Simulation summary

crystal	space group	case	functional	relaxation volume of one C interstitial [Å³]	change in the cell's net magnetic moment due to a single carbon interstitial [μ_B]
beta-Si3N4	P63/m	interstitial C	r2SCAN	13.9	0.00